With GGA-PBEsol, we obtain for CaRh₃Ga₂ (space group P6/mmm, no. 191) a mass per unit volume of 8.04 g/cc, a decomposition energy (negative if stable) of 16 meV per atom and a total DOS at the Fermi energy of 0.57 per eV per atom. With r²SCAN, we obtain for Ru₃IrB₄ (space group P-6m2, no. 187) a mass per unit volume of 10.98 g/cc, a decomposition energy (negative if stable) of 12 meV per atom, a cohesive energy per atom of 6.69 eV/atom and a total DOS at the Fermi energy of 0.29 per eV per atom.